Calculated properties

In3RuY6 (P2_1/m, #11) | r²SCAN | average net Bader charge per Y atom: 1.30 e | average net Bader charge per Ru atom: -2.78 e | average net Bader charge per In atom: -1.67 e